Simulation summary

Calculations on the band of the Mo-O stretch of O bonded to Mo (one mode per cell) at the reacting site after the step O-MoO2Cl* + H2O → O-MoO2(OH)* + HCl (earlier: MoO2Cl2 binds at O-H and loses Cl as HCl) on amorphous InGaZnO₄ surface model (OH coverage = 6.9 nm⁻²) (slab model with a cell area of 1.2 nm²) with PBEsol (remark: such values missed their lab check in r2SCAN+rVV10; one small patch, and a learned potential made the glass; the product may have lower forms) yield a harmonic frequency ω of 947 1/cm. Calculations on the band of the antisymmetric Si-H stretch of SiH2 bonded to two Si (one mode per cell) at the reacting site after the step Si2H6(g) → Si2H5* + H* (at the two atoms of one dimer (bare Si and bare Si)) on clean Si0.5Ge0.5(001)-2×1 (2.5 nm² cell) with r²SCAN+rVV10 (remark: the product may have lower forms) yield a harmonic frequency ω of 2191 1/cm, an anharmonic vibrational frequency in the Morse approximation of 2113 1/cm and a harmonic wavenumber with deuterium substituted for hydrogen of 1579 1/cm. With rev-vdW-DF2, we obtain for the band of the O-H stretch of weakly hydrogen-bonded OH bonded to Si (the lower in wavenumber of 2 such; 2 modes per cell) at the reacting site before the step O-H* + HfBr4 → O-HfBr3* + HBr on α-cristobalite SiO2(101) with 4.9 single silanols per nm² (1.6 nm² cell) (remark: such values missed their lab check in r2SCAN+rVV10) an intensity-weighted ⟨ν̃_harm⟩ of 3539 1/cm. With r²SCAN+rVV10, we obtain for the band of the bend of IrH bonded to 9 Ir (the lower in wavenumber of 2 such; one mode per cell) at the reacting site before the step Br* + H* → HBr (earlier: HBr dissociates at a bond to H) on pristine Ir(111) (slab model with a cell area of 1.0 nm²) (remark: such values missed their lab check in r2SCAN+rVV10) a harmonic frequency ω of 422 1/cm and a harmonic wavenumber with deuterium substituted for hydrogen of 300 1/cm. Calculations on the band of the rock of CH3 bonded to Ru (the higher in wavenumber of 2 such; one mode per cell) at the reacting site after the step InMe3 → InMe2* + Me* on ruthenium(0001) carrying a quarter monolayer of oxygen in hcp hollows, (2×2) (slab model with a cell area of 1.0 nm²) with r²SCAN+rVV10 (remark: such values missed their lab check in r2SCAN+rVV10; the product may have lower forms) yield a harmonic frequency ω of 685 1/cm and a harmonic wavenumber with deuterium substituted for hydrogen of 503 1/cm. Calculations on a complex of Al-site Ge and O-site C in alpha-Al₂O₃ (charge 0, C1 symmetry, local vibrational mode: the only one) with r2SCAN (remark: its lab check passed, but had no case like this) yield a harmonic frequency ω of 984 1/cm and a harmonic vibrational wavenumber after ¹²C → ¹³C isotopic substitution of the defect's C of 951 1/cm. With r2SCAN, we obtain for a complex of O-site N and In-site Mo in bixbyite In₂O₃ (charge +2, C1 symmetry, further mode above the host's phonon bands: the only one, largest on an O with 1 Mo, 3 In, 2 O and 1 N as neighbours) a harmonic frequency ω of 642 1/cm. Calculations on the band of the Hf-O stretch of O bonded to two Hf (mixed with the Hf-O stretch of OH bonded to two Hf; one mode per cell) at the reacting site before the step O-H* + O-HfCl3* → (O)2HfCl2* + HCl (earlier: HfCl4 binds at O-H and loses Cl as HCl) on amorphous HfO2 with 6.7 OH per nm² (1.2 nm² cell) with PBEsol (remark: such values missed their lab check in r2SCAN+rVV10; one small patch, and a learned potential made the glass; less sure, as it couples to atoms that were held) yield a harmonic frequency ω of 438 1/cm.